A surface Hf atom (bonded to 4 F and 4 O; 2.2 Å below the adsorbate-free surface's top heavy atom) beside intact adsorbed ClF3 on fluorinated (-111) surface of monoclinic HfO2 with 18.3 F atoms per nm² (coverage 0.76 × 10¹⁴ cm⁻²) was studied in HSE06 ΔSCF on r²SCAN+rVV10 geometries (remark: its lab check passed, but had no case like this; the surface is metastable, as it has a lower form; partly dissociated, with a bond stretched by over 18%; a bond of the surface opens; less sure for a transition metal in a compound), where its binding energy offset of the hafnium 4f7/2 photoemission peak from the substrate's own peak equals 0.99 eV.

gaseous ZnMe2 (name: dimethylzinc) was studied in binary-encounter-Bethe (BEB) theory on G0W0 levels//ωB97X-D3(BJ) (remark: not checked against measurements), where its incident electron energy at maximum ionization cross section equals 78 eV.

Within RPBE ΔSCF on r²SCAN+rVV10 geometries, a surface Ni atom (bonded to 4 Si, and to N of the adsorbate; 0.3 Å above the adsorbate-free surface's top heavy atom) beside reacted Ta(NMe2)5 (split into C8H24N4Ta (on Ni and Si) and C2H6N (on Ni and Si)) on clean NiSi(010) surface (indexed in Pnma with b as the shortest axis) (coverage 0.44 × 10¹⁴ cm⁻²) (remark: its lab check passed, but had no case like this; the thin slab distorts; the surface is metastable, as it has a lower form; its calibration, in a metal, may not carry over; other products may be lower) is found to have a Ni 2p3/2 core-level binding energy (CLBE, Fermi-level reference, aligned to one measured peak) of 852.79 eV.

A substitutional F impurity at the O site complexed with the In vacancy in cubic In2O3 (In sublattice position coordinated by 6 O atoms, mean separation 2.19 Å, total spin magnetization 1 μB (charge state +1), 0 μB (charge state 0)) was studied in r²SCAN (remark: one charge is never the lowest (negative U); a lower electronic state was found; the host also self-traps holes; such barriers missed their lab check, and real ones can be far lower), where its hole capture barrier from Marcus theory (initial charge state 0) equals 0.00 eV.

the gas-phase abstraction IrH(CO)4 + NH2 → Ir(CO)4 + NH3 was studied in PW6B95-D3(BJ)//ωB97X-D3(BJ) (remark: the same calculation in ωB97M-V missed its lab check on activation energies; strong spin-orbit coupling is left out), where its enthalpy barrier at 298 K with respect to the free reactants on the doublet potential energy surface equals -3.6 kJ mol⁻¹.

Within HISS, a substitutional C impurity at the As site complexed with the As vacancy in GaAs (total magnetic moment 0 μB for q = +2 and 1 μB for q = +1) (remark: one charge is never the lowest (negative U); such barriers missed their lab check, and real ones can be far lower) is found to have a hole capture barrier from Marcus theory (initial charge state +1) of 0.02 eV.

Within r²SCAN on r²SCAN+rVV10 geometries, the reaction Al-O + H2 → Al-H + H-O of one molecule with one Al-O bond in a-Al3O3N (one representative scissile bond of 1.76 Å making angles of 93° and 137° at O, first shells: 2 O and 2 N around the attacked Al, 3 Al around the leaving O) (remark: not checked against measurements; a learned potential made the glass; the search is unsure in glasses with a metal) is found to have an energy of the molecular precursor state relative to the gas-phase molecule plus the empty glass of 0.71 eV.

A substitutional Be impurity complexed with a substitutional N impurity in C (Fd-3m) (minimum-energy configuration at every charge state) was studied in r²SCAN (remark: one charge would lose its carrier to a band), where its (+/0) donor level above the valence band equals -0.12 eV, its pressure coefficient of the energy separation from the VBM up to the (+1/0) level equals -2 meV/GPa and its linear pressure coefficient of E_CBM − ε(+1/0) equals 7 meV/GPa.

A Si atom (bonded to 3 Si at 2.37 to 2.38 Å; 0.0 Å from the defect's centre; 1.2 Å into the Si from the interface) at a Si dangling bond (backed by three Si, a centre of the Pb family) (charge -1; 1.2 Å into the Si from the interface) in a stack of SiO2 on Si(111) (model 2) was studied in HSE (remark: one small model of the interface), where its ground-state Si partial charge from intrinsic atomic orbitals equals -0.26 e.

Ti on Al's site with added H near the interface of amorphous Al2O3 on amorphous InGaZnO4 (1.3 Å into the amorphous Al2O3 from interface 1) was studied in HISS (remark: one site in one model; not checked against measurements), where its H binding energy at fixed charge state q = 0 (free-atom reference, positive = bound) equals 0.59 eV.

out-diffusion of H toward the ferromagnetic Co(0001) surface (14.7×10¹⁴ H atoms/cm² adlayer (7 per cell), weakest-bound atom, others on the surface, most stable site 2.15–4.3 Å deep → most stable site ≤ 2.15 Å deep, no tunneling correction) was studied in r²SCAN+rVV10 + harmonic transition-state theory on rescaled rev-vdW-DF2 geometries and vibrations (remark: not checked against measurements), where its rate constant at 200 °C expressed as log₁₀(k/s⁻¹) equals 4.9, its rate constant at 300 °C expressed as log₁₀(k/s⁻¹) equals 6.3 and its rate constant at 400 °C expressed as log₁₀(k/s⁻¹) equals 7.3.

BP (F-43m) with 3.12% of the P atoms replaced by C (1.3×10²¹ cm⁻³) (periodically repeated neutral dopants, lattice constants fixed at the undoped r2SCAN values, no SOC) was studied in HSE06 on r²SCAN geometries (remark: this method missed its lab check), where its free-hole optical mass m_opt equals 0.414 m0 and its bare free-carrier plasmon energy equals 2.11 eV.

Within r²SCAN with a full core hole, an O atom (neighbours Ga at 1.89 Å (which has 3 O), Zn at 1.93 Å (4 O), In at 2.11 Å (5 O); 3.18 Å from the defect) at an O vacancy (charge 0; the missing O was bonded to 2 In, 1 Ga and 1 Zn; nearest metals Zn at 1.7 Å, Ga at 1.7 Å, In at 2.6 Å, In at 3.0 Å and In at 3.7 Å) in amorphous In-Ga-Zn-O (In:Ga:Zn = 3:2:1) (1 eV broadening, energies calibrated against the measured ZnO peak) (remark: such values missed their lab check; a learned potential made the glass) is found to have an energy of the 5th of 5 peaks in the oxygen K-edge X-ray absorption spectrum of 544.5 eV.

A substitutional Ge impurity at the La site complexed with a substitutional Y impurity at the La site in A-La2O3 (charge 0, spin 1/2, about Cs symmetry, nucleus: Y with 7 O at 2.24 to 2.55 Å, part of the defect, 3.41 Å from the atom with the most spin) was studied in HSE (remark: this charge is never the stable one; the isotropic part lacks core polarization), where its ⁸⁹Y principal hyperfine coupling constant (smallest in magnitude) equals -1.96 MHz, its ⁸⁹Y HFC principal value (middle in magnitude) equals -2.06 MHz and its largest-magnitude principal component of A(⁸⁹Y) equals -2.33 MHz.

Within PBE0-D3(BJ)/SMD//B3LYP-D4 with no outer waters, the aqueous conversion of [In(C2H3N3)2(OH)(H2O)3]²⁺ (octahedral, singlet, ligand bound by 2 ring N, protonated at ring N ×2) to [In(C2H2N3)(C2H3N3)(H2O)4]²⁺ (octahedral, singlet, ligand bound by 2 ring N, protonated at ring N) (balanced by liquid water; ligand, in any protonation state: 1,2,4-triazole) (remark: not checked against measurements) is found to have a change in standard Gibbs free energy at 25 °C of 5.2 kJ mol⁻¹.

Within LAK with a full core hole on r²SCAN geometries, an O atom (neighbours Ga at 1.82 Å (which has 4 O), Ga at 1.90 Å (6 O), Ga at 1.96 Å (6 O)) in amorphous Ga2O3 (melt-quench model no. 8, without defects, 1 eV smearing, energy calibration from the experimental ZnO peak position) (remark: not checked against measurements; a learned potential made the glass) is found to have an O K-edge absorption cross section at the 1st of 2 peaks of 1.04 Mb and an absolute height of the 2nd of 2 peaks in the oxygen K-edge absorption spectrum of 0.94 Mb.

the reaction Al(N(CH3)2)2* + RuF5* → Al(N(CH3)2)2F* + RuF4* on Al/Ru-terminated RuAl(110) was studied in RPBE//rev-vdW-DF2 (remark: this method puts whole depositions too far uphill), where its surface reaction energy ΔE, each adsorbate in its own cell equals -2.14 eV.

The band of the bend of CH bonded to two C (the 5th highest in wavenumber of 7 such; 2 modes per cell) at the reacting site after the step Si-H* + CoCp2 → Si-C5H5* + CoH(C5H5) on dimerized Si(100) slab (2×1 reconstruction, one terminal H per dimer atom) (supercell cross-section 1.2 nm²) was studied in rev-vdW-DF2 (remark: not checked against measurements; the product may have lower forms), where its IR intensity per cell with the field normal to the surface equals 4.2 km/mol.

SiMe4 adsorbed on α-cristobalite SiO2(101) with 4.9 F per nm² (undissociated, 0.61 molecules/nm²) was studied in ωB97M-V//r²SCAN+rVV10 (remark: not checked against measurements), where its adsorption energy E_ads (negative = exothermic) equals -0.37 eV.

Within HSE06 ΔSCF on r²SCAN geometries, a Ga atom (neighbours O at 1.82, 1.86, 1.91 and 1.94 Å; nearest metal Ga at 3.03 Å; 3.27 Å from the defect) at interstitial H (charge +1; as a hydroxyl; nearest metals Ga at 2.4 Å, Ga at 2.4 Å, Ga at 2.8 Å, Zn at 2.9 Å and Ga at 3.0 Å) in amorphous In-Ga-Zn-O (In:Ga:Zn = 1:4:1) (remark: not checked against measurements; a learned potential made the glass; without the cell's charged background, about 0.2 eV higher per unit of positive charge) is found to have a Ga 2p core-level shift (CLS) from the mean Ga binding energy in the pristine film of 0.65 eV.

Within RPBE//rev-vdW-DF2, W(CO)6 (g) + 6 NH3 (g) = W (s) + 6 HCN (g) + 6 H2O (g) (remark: this method missed its lab check, putting depositions too far uphill) is found to have a reaction energy without zero-point or thermal corrections of 7.30 eV, a Gibbs reaction energy at 200 °C, all gases at 1 bar each of 3.26 eV, a Gibbs reaction energy at 300 °C, all gases at 1 bar each of 2.52 eV and a Gibbs reaction energy at 400 °C, all gases at 1 bar each of 1.78 eV.

Within GGA-PBEsol, a single Cr adatom on Rh(111) (remark: functionals disagree on its spin) is found to have a nearest-neighbour distance to Rh at the saddle point for the most facile hop of 2.33 Å, an adatom z coordinate at the saddle point of the easiest hop, with the clean surface's topmost atom at z = 0 of 1.88 Å, a q_Bader(TS), lowest-barrier hop of 0.70 e and a Hirshfeld spin moment (absolute value) of the diffusing adatom at the top of the lowest hopping barrier of 3.52 μ_B.

Within r²SCAN on r²SCAN+rVV10 geometries, a Hf atom (bonded to H, 3 N and C, and to 2 Si of the surface) of intact adsorbed HfCp(NMe2)3 on bare C54-TiSi2(001) (coverage 0.64 per nm²) (remark: the thin slab distorts; the surface is metastable, as it has a lower form; partly dissociated, with a bond stretched by over 18%; at best metastable, as a reacted form is lower) is found to have a ground-state q_Bader(Hf) of 2.11 e, a final-state partial charge on Hf from Bader analysis, including the charge of the core hole of 1.81 e and a ΔN_Bader of the adsorbate (core-hole state minus ground state, overestimates charge transfer) of 1.08.

An interstitial Re atom in WC (P-6m2) was studied in PBEsol on r²SCAN geometries (remark: not checked against measurements), where its solution energy of Re relative to bulk Re equals 11.38 eV.